| crystal | space group | case | method | remark | result |
|---|---|---|---|---|---|
| SiCl$_2$I$_2$ on Si-terminated MnP-type RhSi(011), axes b < a < c | - | - | rev-vdW-DF2 | - | nearest surface Si distance from adsorbate I 2.91 Å; nearest surface Rh distance from adsorbate I 2.81 Å; maximum Cl-Si bond length within the adsorbate 2.07 Å; maximum Si-I bond length within the adsorbate 2.57 Å |
| appearance of Cl⁺ from gaseous RuCl₂Br under electron impact (co-products: RuClBr + 2 e⁻) | - | - | PBE0-D3(BJ)//ωB97X-D3(BJ) | not checked against measurements | 0 K thermochemical threshold energy 15.50 eV |
| pristine ruthenium (0001) substrate | - | O atom (in C9H10O3Ru; bonded to C) of reacted tricarbonyl(2,3-dimethylbutadiene)ruthenium (split into C8H10O2Ru (on Ru) and CO (on Ru)), areal coverage of 0.99 per square nanometer | PBEsol ΔSCF on r²SCAN+rVV10 geometries | its lab check passed, but had no case like this; other products may be lower; a charge-transfer final state, so the main line may lie higher | O 1s BE (vs. E$_F$, one-point calibration to experiment) 532.39 eV |
| α-As2Te3 | C2/m | interstitial Si, in the growth that favours it most, with chemical potentials relative to the elements of -0.28 eV for Si | r²SCAN+rVV10 with HSE06 band edges | a lower state may be missing; the guest may have taken a host atom's site; not checked against measurements | defect formation energy ΔH$_D$,q (q = 0, E$_F$ = E$_V$) 1.27 eV |
| hexagonal 4H-PbZrO$_3$ | - | vanishing stress tensor | HSE06 on r²SCAN+rVV10 geometries | not checked against measurements; the 4H hexagonal cell's phonons weren't tested | energy relative to perovskite 285.6 meV per formula unit |
| first intermediate in the aqueous cleavage of the Si-O bond of Si(OH)2-O in the ring Si(OH)2O(SiH2O)4 (a cluster model of SiO2) by acid hydrolysis with H3O⁺ | - | 3 further explicit waters, etchant at 1 mol/L, associative path; at this point: adduct | B3LYP-D4/C-PCM | - | d(Si–O) for the bond to the leaving group 1.654 Å |
| gas-phase reaction Si(CH3)3(NHSi(CH3)3) + Si(NH2)4 → Si(CH3)3(NH2) + Si(CH3)3(NHSi(NH2)3) | - | second reactant: a molecular model of an amino group; surface modeled: silicon nitride | PW6B95-D3(BJ)//ωB97X-D3(BJ) | not checked against measurements | reaction enthalpy ΔH$_r$ (298 K) 1.7 kJ/mol |
| otherwise clean In0.25Ga0.75N(10-10) | - | reaction Mg(C5H5)2(g) + NH2* → NH(MgC5H5)* + C5H6(g) (exchange with a surface group; the two bonds swap partners) at a surface Ga atom, a neighbouring N bears H, 1.39 nm² cell | transition-state theory on ωB97M-V//r²SCAN+rVV10 | not checked against measurements; a higher saddle may lie on the way; a lower path may exist; crowded by its periodic images; one random arrangement of the alloy; the products lie above the transition state; the saddle covers only a later part of the step | decadic logarithm of the kinetic constant in 1/s from the starting configuration of the reaction path at 700 °C 4.2; decadic logarithm of the kinetic constant in 1/s from the starting configuration of the reaction path at 900 °C 5.8; decadic logarithm of the kinetic constant in 1/s from the starting configuration of the reaction path at 1100 °C 6.9 |